Calculated properties

Q: What does HSE06 ΔSCF on r2SCAN geometries give for the (Va_O–Al_Ge) defect complex in α-quartz germanium oxide (P3_121) (charge +1, atom: O with 1 Al at 1.70 Å and 1 Ge at 1.71 Å, 1.7 Å from the defect) (remark: such values missed their lab check)?
A: The O 1s core-electron binding energy shift (ΔCEBE) relative to the pristine lattice is -0.45 eV.

Task: estimate the DFT-r2SCAN result for vacancy-mediated migration of lithium in RhAl (rhodium aluminide) (Pm-3m) (on Al's site, paired with a vacancy of Al).
Answer: Bader charge on Li in the most stable configuration 0.84 e, local magnetic moment on Li in the most stable configuration 0 μB, ΔV_rel (ground state) -8.6 Å^3, nearest lithium-rhodium separation in the lowest-energy state 2.60 Å and nearest lithium-aluminum separation in the lowest-energy state 2.92 Å

Task: estimate the DLPNO-CCSD(T)/CBS//B3LYP-D4 plus ωB97M-V/SMD solvation result for aqueous Si–Si hydrolysis of the silicon model cluster SiH(SiH3)2–SiH3 (2 further explicit waters, in pure water, direct path with no adduct) (remark: this method missed its lab check).
Answer: Gibbs energy of activation at 25 °C taken as the largest increase from the reactants or any preceding minimum 169.2 kJ mol⁻¹ and log10 of the per-bond transition state theory rate in s⁻¹ at 25 °C in pure H2O -16.8

Q: What does rev-vdW-DF2 give for gaseous In2(C5H9O2)2(C4H9)4 (C5H9O2 has SMILES [O-]CC1CCCO1, C4H9 has SMILES [CH2-]C(C)C) (from the crystal with space group P-1, 1 formula unit per primitive cell, hypothetical packing copied from the Al analogue)?
A: The dipole moment μ is 0.00 D, the smallest harmonic vibrational wavenumber ν̃_min is 21 cm-1, the mean bond length ⟨d(In–O)⟩ is 2.376 Å and the mean bond length ⟨d(In–C)⟩ is 2.184 Å.

Task: estimate the G0W0@ωB97X-D3(BJ)//ωB97X-D3(BJ) result for gaseous CH3OO (name: methylperoxyl radical) (remark: not checked against measurements).
Answer: ionisation energy of occupied level 1, counted from the highest, degenerate levels grouped 10.8 eV, ionisation energy of occupied level 2, counted from the highest, degenerate levels grouped 11.2 eV, ionisation energy of occupied level 3, counted from the highest, degenerate levels grouped 11.4 eV, ionisation energy of occupied level 4, counted from the highest, degenerate levels grouped 13.5 eV, ionisation energy of occupied level 5, counted from the highest, degenerate levels grouped 14.6 eV and ionisation energy of occupied level 6, counted from the highest, degenerate levels grouped 14.8 eV

Task: estimate the HSE06-D3(BJ)//r2SCAN+rVV10 with a ωB97M-V cluster correction result for the etch step (*C)Si(OH)3 + H2O(g) → *CH + Si(OH)4(g) (H2O breaking the last Si-C back bond; once the site has reacted with 2 H2O) on 4H-SiC(0001) with a monolayer of H (one on each outermost Si atom) (0.98 nm² cell) (remark: not checked against measurements; on the hexagonally stacked one of this polytype's two terraces).
Answer: E_ads of the reactant (negative if bound) -0.53 eV

Task: estimate the RPBE//rev-vdW-DF2 result for the surface reaction NiCl2* + H* ⟶ NiCl* + HCl* over Si-terminated NiSi2(111) with 7.8 nm⁻² of preadsorbed H (1.15 nm² cell) (remark: the layer rearranges into a higher form than its reference, and a lower one may exist).
Answer: change in transition-state energy from the clean surface, with both energies relative to the gas 0.64 eV

Task: estimate the HSE06 on r2SCAN geometries result for an In atom (bonded to 6 O; to 5 O without the defect; 2.50 Å from the defect) at interstitial H (charge +1; as a hydroxyl; nearest metals In at 2.5 Å, In at 2.6 Å, In at 2.6 Å, In at 2.7 Å and Ga at 2.8 Å) in amorphous oxide with a metal composition of In:Ga:Zn = 4:1:1 (remark: such values missed their lab check, which had only other elements; a learned potential made the glass).
Answer: ¹¹⁵In NMR quadrupolar coupling parameter C_Q -332 MHz